| compound | system | theory | remark | VB edge exchange splitting (minority spin minus majority spin) [eV] |
|---|---|---|---|---|
| C-substituted GaSb (F-43m, Ga-site dopant fraction 6.25%, dopant concentration 1.1×10²¹ cm⁻³) | periodic impurity array (q = 0), undoped r2SCAN+rVV10 latt. params., w/o SOC | HSE06 on r²SCAN geometries | not checked against measurements; unreliable, as the coarse k-mesh may polarize the carriers falsely; its carriers are neither clearly free nor bound | 0.016 |